Calculated properties

With r²SCAN, we obtain for CaThN2 (I41/amd) an energy above hull of 0.0 meV/atom, a cohesive energy of 6.04 eV/atom, a density of 7.44 g/cm³ and a formation energy with spin-orbit coupling of -1.644 eV/atom. Calculations on CaPtGe2 (Cmcm) with r²SCAN yield a states at Fermi level with spin-orbit coupling of 0.37 per eV per atom. Calculations on BaRh2Zn (R-3m) with r²SCAN yield a nearest neighbours (Rh–Zn) of 2.57 Å and a nearest neighbours (Ba–Rh) of 2.90 Å. With r²SCAN, we obtain for TiV2Sb (P42/mmc) a states at Fermi level with spin-orbit coupling of 0.71 per eV per atom. With r2SCAN+rVV10, we obtain for Tl3Ce3PaS8 (R-3m) a sizes of spin moments (with spin-orbit coupling, Ce) of 0.99 μB and a sizes of spin moments (with spin-orbit coupling, Pa) of 0.77 μB. With r2SCAN+U, we obtain for MnScWO6 (P42nm) an electrons per atom (filled shells, Mn 3d) of 4.9, a band centre from the valence band top (filled shells, Mn 3d) of -3.78 eV, an electrons per atom (filled shells, Sc 3d) of 1.1, a band centre from the valence band top (filled shells, Sc 3d) of -3.89 eV, an electrons per atom (filled shells, W 5d) of 2.9 and a band centre from the valence band top (filled shells, W 5d) of -5.30 eV. With r2SCAN+rVV10 shifted to the HSE06 gap, we obtain for RaIn2Te4 (I422) a theoretical onset above band gap of 0.87 eV, an onset of direct absorption at 10 per μm of 2.67 eV, a direct absorption at 589 nm of 0.050 per μm and an efficiency of an ideal solar cell 0.5 μm thick by direct absorption of 8.7 %. With r2SCAN+rVV10, we obtain for La2SnBi (Cmcm) a formation energy of -1.1 eV per atom. With r2SCAN+rVV10, we obtain for Zn(HF)2(AsF6)2 (P-1) an electron effective mass of 0.82 electron masses. With r²SCAN, we obtain for BiTiGeO6 (P-31c) a magnetic moment of 0.0 μB per atom. With r²SCAN, we obtain for V6AuGe (Pm-3) an electrons per atom (filled shells, V 3d) of 4.0, a band centre from the Fermi level (filled shells, V 3d) of -1.52 eV, an electrons per atom (filled shells, Au 5d) of 9.4, a band centre from the Fermi level (filled shells, Au 5d) of -5.96 eV, an electrons per atom (filled shells, Ge 4s) of 1.4 and a band centre from the Fermi level (filled shells, Ge 4s) of -9.62 eV. With r²SCAN, we obtain for Sr3LaRhO6 (R-3c) a shear modulus of 56.5 GPa, a Young's modulus of 145 GPa, a Poisson ratio of 0.28, a density of 6.11 g/cm³, a hydrostatic bulk modulus of 109 GPa and a universal anisotropy index of 0.42. With HSE, we obtain for Ca8PtN4 (F-43m) a theoretical band gap of 0.8 eV. With r2SCAN+U+rVV10, we obtain for BaCu2MnBr8 (C2/m) a formation energy of -1.1 eV per atom. Calculations on Sr2YAsO6 (R-3) with r²SCAN yield an electron effective mass of 0.57 electron masses. With r²SCAN, we obtain for Ba2MgAu6Si (R-3m) a shear modulus of 20.3 GPa, a Young's modulus of 55.3 GPa, a Poisson ratio of 0.36, a density of 10.2 g/cm³, a hydrostatic bulk modulus of 66.5 GPa and a universal anisotropy index of 0.72. Calculations on Tl2NiPtO6 (C2/m) with r2SCAN+U yield a states at the Fermi level per eV per atom of its element (Tl 6s) of 0.002, a states at the Fermi level per eV per atom of its element (Tl 6p) of 0.001, a states at the Fermi level per eV per atom of its element (Ni 3d) of 0.007, a states at the Fermi level per eV per atom of its element (Pt 5d) of 0.045 and a states at the Fermi level per eV per atom of its element (O 2p) of 0.015. With HSE, we obtain for Ra2HfS4 (I4/mmm) a theoretical band gap of 1.8 eV. Calculations on Sr2AgAu6Zn (C2/m) with r²SCAN yield a states at Fermi level with spin-orbit coupling of 0.37 per eV per atom. With r²SCAN, we obtain for TaCo3 (I4/mmm) a nearest neighbours (Ta–Co) of 2.53 Å and a nearest neighbours (Co–Co) of 2.54 Å. Calculations on Ba3As2S8 (P21/c) with r2SCAN+rVV10 yield an electron mass (at 2° from the normal to the ab plane) of 0.52 m_e, an electron mass (along b) of 0.68 m_e and an electron mass (at 2° from a) of 1.3 m_e. With r2SCAN+U+rVV10, we obtain for NaMo6Br13 (P-1) a mean Bader basin volume (Na) of 10.1 Å³, a mean Bader basin volume (Mo) of 13.8 Å³ and a mean Bader basin volume (Br) of 34.5 Å³. Calculations on AuRh5Se8 (F-43m) with r²SCAN yield a states at the Fermi level per eV per atom of its element (Au 5d) of 0.13, a states at the Fermi level per eV per atom of its element (Rh 4d) of 0.57 and a states at the Fermi level per eV per atom of its element (Se 4p) of 0.35. Calculations on CaIr2B2 (Fddd) with r²SCAN yield an interband ε2 (0.5 eV) of 22, an interband ε2 (0.75 eV) of 34, an interband ε2 (1 eV) of 21, an interband ε2 (1.25 eV) of 15, an interband ε2 (1.5 eV) of 18 and an interband ε2 (2 eV) of 12.